DFT results

## CaPt<sub>2</sub>Si<sub>2</sub> (I4/mmm, no. 139)
r2SCAN results
plasmonic FOM (−Re ε/Im ε) at 800 nm: 1.02
power reflection coefficient at 800 nm: 74 %
daylight transmittance at a film thickness of 10 nm: 45 %
reflectivity difference ΔR between polarisations at λ = 800 nm: 5 points
principal plasma energy ratio ħω_p,mid/ħω_p,max: 1